Simulation summary

According to a mean-field microkinetic model on rev-vdW-DF2 (worse than guessing on published processes), thermal ALD of ScSi on Sc/Si-terminated ScSi(010) (axes c < a < b) from Sc(Me-amd)3, then SiH3N(CH3)2 (doses: 10 Pa for 2 s then 100 Pa for 10 s, with 5 s purges, Me-amd: N,N'-dimethylacetamidinate) (remark: this model missed its lab check; the model has no silicide that is richer in Si; the model has no sink for the precursor's carbon, so any that stays limits growth; no growth of ScSi, with solid SiC favoured; that may be false, as this functional puts deposition too far uphill) has a net number of Sc atoms deposited per unit area per cycle at 400 °C of 0.0096 atoms/nm².